First-principles data

sodium yttrium palladium oxide NaYPd₆O₈ (Pm-3); r2SCAN; average atomic basin volume of sodium from Bader analysis: 7.9 Å³; average atomic basin volume of yttrium from Bader analysis: 11.7 Å³; average atomic basin volume of palladium from Bader analysis: 14.6 Å³; average atomic basin volume of oxygen from Bader analysis: 10.4 Å³
SrGaPO (P63mc); r2SCAN; average atomic basin volume of strontium from Bader analysis: 18.0 Å³; average atomic basin volume of gallium from Bader analysis: 13.7 Å³; average atomic basin volume of phosphorus from Bader analysis: 29.6 Å³; average atomic basin volume of oxygen from Bader analysis: 17.0 Å³
DyFe₆Sn₆ intermetallic (Cmcm); r2SCAN; average atomic basin volume of dysprosium from Bader analysis: 16.6 Å³; average atomic basin volume of iron from Bader analysis: 13.6 Å³; average atomic basin volume of tin from Bader analysis: 21.4 Å³
LaNiCuZn intermetallic (R3m); r2SCAN; average atomic basin volume of lanthanum from Bader analysis: 23.5 Å³; average atomic basin volume of nickel from Bader analysis: 17.4 Å³; average atomic basin volume of copper from Bader analysis: 17.2 Å³; average atomic basin volume of zinc from Bader analysis: 16.5 Å³
Pt₃GeBi₅ (P31m); r²SCAN+rVV10; average atomic basin volume of platinum from Bader analysis: 22.1 Å³; average atomic basin volume of germanium from Bader analysis: 21.6 Å³; average atomic basin volume of bismuth from Bader analysis: 26.9 Å³
Pt₉AuSn₂ intermetallic (P4/mmm); r2SCAN; average atomic basin volume of platinum from Bader analysis: 16.8 Å³; average atomic basin volume of gold from Bader analysis: 15.9 Å³; average atomic basin volume of tin from Bader analysis: 13.3 Å³
lithium thallium zirconium selenide LiTlZrSe₃ (P2₁/m); r²SCAN+rVV10; average atomic basin volume of lithium from Bader analysis: 3.4 Å³; average atomic basin volume of thallium from Bader analysis: 30.4 Å³; average atomic basin volume of zirconium from Bader analysis: 13.6 Å³; average atomic basin volume of selenium from Bader analysis: 34.3 Å³
Rb₄FeTeCl₁₂ (P4/mmm); r²SCAN+U+rVV10; average atomic basin volume of rubidium from Bader analysis: 26.9 Å³; average atomic basin volume of iron from Bader analysis: 9.0 Å³; average atomic basin volume of tellurium from Bader analysis: 15.4 Å³; average atomic basin volume of chlorine from Bader analysis: 30.0 Å³
Pa₂O₂Se₂S (R-3m); r²SCAN+rVV10; average atomic basin volume of protactinium from Bader analysis: 17.1 Å³; average atomic basin volume of oxygen from Bader analysis: 10.4 Å³; average atomic basin volume of selenium from Bader analysis: 30.0 Å³; average atomic basin volume of sulfur from Bader analysis: 23.3 Å³
Y₄InC₂S (P-6m2); r2SCAN; average atomic basin volume of yttrium from Bader analysis: 15.3 Å³; average atomic basin volume of indium from Bader analysis: 40.1 Å³; average atomic basin volume of carbon from Bader analysis: 20.8 Å³; average atomic basin volume of sulfur from Bader analysis: 26.6 Å³
Ti₅MoZn₄ intermetallic (P4/mmm); r2SCAN; average atomic basin volume of titanium from Bader analysis: 11.8 Å³; average atomic basin volume of molybdenum from Bader analysis: 21.2 Å³; average atomic basin volume of zinc from Bader analysis: 18.9 Å³
sodium lithium gallium chloride NaLiGa₂Cl₈ (I-4m2); r²SCAN+rVV10; average atomic basin volume of sodium from Bader analysis: 9.4 Å³; average atomic basin volume of lithium from Bader analysis: 4.6 Å³; average atomic basin volume of gallium from Bader analysis: 10.9 Å³; average atomic basin volume of chlorine from Bader analysis: 33.5 Å³
actinium magnesium neptunium sulfide Ac₂MgNpS₆ (P2₁/c); r²SCAN+rVV10; average atomic basin volume of magnesium from Bader analysis: 5.7 Å³; average atomic basin volume of actinium from Bader analysis: 24.4 Å³; average atomic basin volume of neptunium from Bader analysis: 18.4 Å³; average atomic basin volume of sulfur from Bader analysis: 29.3 Å³
La₄Mg₃Sn intermetallic (R-3m); r2SCAN; average atomic basin volume of lanthanum from Bader analysis: 30.2 Å³; average atomic basin volume of magnesium from Bader analysis: 28.5 Å³; average atomic basin volume of tin from Bader analysis: 43.8 Å³
hafnium iron hydride HfFeH₃ (Cmcm); r2SCAN; average atomic basin volume of hafnium from Bader analysis: 12.1 Å³; average atomic basin volume of iron from Bader analysis: 12.4 Å³; average atomic basin volume of hydrogen from Bader analysis: 4.8 Å³
Sc₆Ru₅Pd intermetallic (Immm); r2SCAN; average atomic basin volume of scandium from Bader analysis: 10.1 Å³; average atomic basin volume of ruthenium from Bader analysis: 22.9 Å³; average atomic basin volume of palladium from Bader analysis: 22.5 Å³
ZrTiSbP (P63mc); r2SCAN; average atomic basin volume of zirconium from Bader analysis: 14.6 Å³; average atomic basin volume of titanium from Bader analysis: 10.7 Å³; average atomic basin volume of antimony from Bader analysis: 30.1 Å³; average atomic basin volume of phosphorus from Bader analysis: 23.2 Å³
Sr₃Pd₄Sn₂ intermetallic (C2/m); r2SCAN; average atomic basin volume of strontium from Bader analysis: 20.4 Å³; average atomic basin volume of palladium from Bader analysis: 26.3 Å³; average atomic basin volume of tin from Bader analysis: 29.4 Å³
K3SbO3 (P213); r2SCAN; average atomic basin volume of potassium from Bader analysis: 20.5 Å³; average atomic basin volume of antimony from Bader analysis: 28.0 Å³; average atomic basin volume of oxygen from Bader analysis: 18.8 Å³
Au₄Sn₃Bi intermetallic (Cmmm); r2SCAN; average atomic basin volume of gold from Bader analysis: 25.6 Å³; average atomic basin volume of tin from Bader analysis: 20.7 Å³; average atomic basin volume of bismuth from Bader analysis: 24.6 Å³
Ni₅Pt₂Cu₂ intermetallic (C2/m); r2SCAN; average atomic basin volume of nickel from Bader analysis: 10.6 Å³; average atomic basin volume of platinum from Bader analysis: 16.8 Å³; average atomic basin volume of copper from Bader analysis: 10.5 Å³
Hf₃Zr₃GeSb₂ (P-62m); r2SCAN; average atomic basin volume of hafnium from Bader analysis: 19.2 Å³; average atomic basin volume of zirconium from Bader analysis: 17.0 Å³; average atomic basin volume of germanium from Bader analysis: 23.5 Å³; average atomic basin volume of antimony from Bader analysis: 30.7 Å³
Rb₅AuBi₂ intermetallic (R-3m); r²SCAN+rVV10; average atomic basin volume of rubidium from Bader analysis: 32.9 Å³; average atomic basin volume of gold from Bader analysis: 41.4 Å³; average atomic basin volume of bismuth from Bader analysis: 63.6 Å³
Hf₃Co₇Ni₂ intermetallic (R-3m); r2SCAN; average atomic basin volume of hafnium from Bader analysis: 13.6 Å³; average atomic basin volume of cobalt from Bader analysis: 13.0 Å³; average atomic basin volume of nickel from Bader analysis: 12.5 Å³